DFT results

| formula | symmetry | method | result |
|---|---|---|---|
| monoclinic Ba₂Zn(BO₃)₂ | C2/m, No. 12 | hybrid DFT (HSE06) | calculated minimum direct band gap 5.70 eV; calculated fundamental gap including spin–orbit effects 5.69 eV |
| monoclinic PdVSe₄ | Cm, No. 8 | hybrid DFT (HSE06) | calculated minimum direct band gap 0.69 eV |
| rhombohedral La₂CdGeO₆ | R3̄, No. 148 | DFT (r2SCAN) | calculated minimum direct band gap 3.83 eV |
| triclinic C₁₁H₉Cl₂N₃O | P1̄, No. 2 | hybrid DFT (HSE06) | calculated minimum direct band gap 4.44 eV; calculated fundamental gap including spin–orbit effects 4.41 eV |
| Rb2VI4Cl2 | C2/m | hybrid DFT (HSE06) | calculated minimum direct band gap 1.13 eV; calculated fundamental gap including spin–orbit effects 1.09 eV |
| monoclinic PbTc(PO₄)₂ | C2/m, No. 12 | hybrid DFT (HSE06) | calculated minimum direct band gap 3.35 eV |
| trigonal Sr₃P₂ | P3̄m1, No. 164 | hybrid DFT (HSE06) | calculated minimum direct band gap 1.82 eV; calculated fundamental gap including spin–orbit effects 1.36 eV |
| tetragonal Li₂PbBeO₄ | I4̄, No. 82 | DFT (r2SCAN) | calculated minimum direct band gap 2.06 eV; calculated fundamental gap including spin–orbit effects 2.08 eV |